BaMg3Ga2Ge2O10Cl2 (space group C2), carriers: electrons
functional: HSE06 with spin-orbit coupling where it matters, at 300 K
density of states effective mass for electrons mde with the HSE06 hybrid functional: 0.37 mₑ

α-strontium hydrogen phosphate (space group P-1), carriers: electrons
functional: HSE06 with spin-orbit coupling where it matters, at 300 K
density of states effective mass for electrons mde with the HSE06 hybrid functional: 0.49 mₑ

orthorhombic perovskite zinc metagermanate
functional: HSE06 with spin-orbit coupling where it matters, at 300 K
density of states effective mass for electrons mde with the HSE06 hybrid functional: 0.27 mₑ

BaSi4O9 (space group Ama2), carriers: electrons
functional: HSE06 with spin-orbit coupling where it matters, at 300 K
density of states effective mass for electrons mde with the HSE06 hybrid functional: 0.50 mₑ

strontium arsenate (space group R-3m)
functional: HSE06 with spin-orbit coupling where it matters, at 300 K
density of states effective mass for electrons mde with the HSE06 hybrid functional: 0.41 mₑ

zinkosite (zinc sulfate)
functional: HSE06 with spin-orbit coupling where it matters, at 300 K
density of states effective mass for electrons mde with the HSE06 hybrid functional: 0.47 mₑ

zinc beryllium nitride ZnBe2N2 (space group P-3m1)
functional: HSE06 with spin-orbit coupling where it matters, at 300 K
density of states effective mass for electrons mde with the HSE06 hybrid functional: 1.97 mₑ

CrVO4-type indium phosphate (space group Cmcm)
functional: HSE06 with spin-orbit coupling where it matters, at 300 K
density of states effective mass for electrons mde with the HSE06 hybrid functional: 0.39 mₑ

BaMg3Ga2Ge2O10ClF (space group P21), carriers: electrons
functional: HSE06 with spin-orbit coupling where it matters, at 300 K
density of states effective mass for electrons mde with the HSE06 hybrid functional: 0.40 mₑ

zinc rhenium nitride ZnRe2N4 (space group P63/mmc), carriers: electrons
functional: HSE06 with spin-orbit coupling where it matters, at 300 K
density of states effective mass for electrons mde with the HSE06 hybrid functional: 1.73 mₑ

Mg7Zn3O10 (space group Cmmm)
functional: HSE06 with spin-orbit coupling where it matters, at 300 K
density of states effective mass for electrons mde with the HSE06 hybrid functional: 0.31 mₑ

cadmium aluminum telluride CdAl2Te4 (space group Pmn21), carriers: electrons
functional: HSE06 with spin-orbit coupling where it matters, at 300 K
density of states effective mass for electrons mde with the HSE06 hybrid functional: 0.43 mₑ

Ga2Al5IrO12 (space group R3)
functional: HSE06 with spin-orbit coupling where it matters, at 300 K
density of states effective mass for electrons mde with the HSE06 hybrid functional: 0.39 mₑ

Sr5(AsO4)3F (space group P63/m), carriers: electrons
functional: HSE06 with spin-orbit coupling where it matters, at 300 K
density of states effective mass for electrons mde with the HSE06 hybrid functional: 0.45 mₑ

strontium niobium oxide SrNb6O16 (space group Amm2)
functional: HSE06 with spin-orbit coupling where it matters, at 300 K
density of states effective mass for electrons mde with the HSE06 hybrid functional: 1.15 mₑ

Ga2GeO5 (space group Pnnm)
functional: HSE06 with spin-orbit coupling where it matters, at 300 K
density of states effective mass for electrons mde with the HSE06 hybrid functional: 0.32 mₑ